DFT results

| crystal | symmetry | system | method | remark | result |
|---|---|---|---|---|---|
| tantalum niobium silicide TaNb$_{2}$Si$_{2}$ | P4/mbm | - | PET-OMAD-S (machine-learned potential) | - | ΔE$_{f}$ -0.72 eV per atom |
| Ca3PClI2 | P4/mmm | - | r2SCAN | - | volume per atom 31.5 Å^3/atom |
| intermetallic VPt$_{2}$Ni | F222 | - | PBEsol+DMFT | - | calculated bandgap energy 0.00 eV |
| hafnium tantalum selenide HfTaSe$_{4}$ | P$\bar{3}$m1 | Ta$_{Hf}$ (q = 0), 36-atom host supercell | r²SCAN+D3(BJ) | - | near-Fermi-level density of states (DOS, window half-width ≈ 0.4 eV) 0.396 states/eV per atom |
| intermetallic MnCoSn$_{4}$ | I422 | (100) surface plane, film 12.9 angstroms in thickness | r2SCAN | doubtful | workfunction 4.21 eV |
| IrSiTe | P2$_{1}$/c | - | r2SCAN | - | volume per atom 19.5 Å^3/atom |
| intermetallic Ba$_{2}$Sr$_{6}$Au | Fm$\bar{3}$m | - | r²SCAN+D4 | - | near-Fermi-level density of states (DOS, window half-width ≈ 0.4 eV) 1.137 states/eV per atom |
| Zn$_{5}$TeS$_{2}$Se$_{2}$ | P1 | - | PET-MAD-S 1.6 (machine-learned potential) | - | volume per atom 22.4 Å^3/atom |
| half-Heusler TiPtGe | - | Y$_{Pt}$, 1-in-8 replacement | r2SCAN | - | calculated energy separation between the highest filled and lowest empty states 0.000 eV |
| intermetallic Nb$_{2}$Co$_{5}$Ir | I4/mmm | - | PET-OMat-S (machine-learned potential) | - | volume per atom 12.7 Å^3/atom |
| Nb2RhCo2 | P4/mbm | (100) surface, 10.1 Å film | HSE06 | - | near-Fermi-level density of states (DOS, window half-width ≈ 0.2 eV) 0.565 states/eV per atom |
| intermetallic IrNi$_{3}$CuAl$_{5}$ | P4mm | (110) surface plane, film 4.1 angstroms in thickness | r2SCAN | - | near-Fermi-level density of states (DOS, window half-width ≈ 0.2 eV) 0.541 states/eV per atom |